First-principles data

monoclinic SrTlO2Br (P21/m, no. 11) / DFT-PBEsol / average volume per atom 24.4 Å^3/atom